Within r2SCAN, HfAu6Zn5 (space group P2/m) is found to have a D(E_F) with spin-orbit interaction of 0.27 per eV per atom. Na2PbUO6 (space group R3) was studied in r2SCAN shifted to the HSE06 gap + SOC, where its calculated absorption onset energy minus bandgap equals 0.19 eV, its lowest photon energy with direct absorption coefficient α_dir ≥ 10 μm⁻¹ equals 3.41 eV, its optical absorption coefficient for vertical transitions at a wavelength of 589 nm equals 0.00 per μm and its ideal PCE at 0.5 μm absorber thickness (direct transitions only) equals 5.8 %. YFeRu (space group Imma) was studied in r2SCAN, where its Fe–Fe nearest-neighbor distance equals 2.61 Å, its NN Fe–Ru separation equals 2.63 Å and its NN Y–Fe separation equals 3.07 Å. EuCdPb (space group P63mc) was studied in r2SCAN, where its volume per atom equals 29.0 Å³ per atom.